Computed values

Tl3YF6 (space group P21/c) by DFT (r2SCAN) => cell volume per atom 20 Å³ per atom